First-principles data

We ran PBEsol on a free-standing 2D crystal of Hf2TiSnS8 (+0.8% biaxial strain in its plane) and found that its ionization potential is 6.34 eV.

When Rb2InAlSe4 (I-42m) is calculated with LDA, the energy of formation is -1.02 eV per atom.

We ran PBE on ordered Si0.5Ge0.5 (P-3m1, No. 164) (+1.6% biaxial strain in the (11-20) plane) and found that its computed band gap is 0.00 eV. In the lab, Si0.5Ge0.5 (alloy, amorphous) shows an optical gap of 1.43 eV (film, hydrogenated a-Si,Ge:H, about 50 at.% Ge, magnetron sputtered, Tauc plot).

When NaBBr4 (Cmcm, No. 63) is calculated with PBE+D3(BJ), the volume is 28.3 Å³ per atom.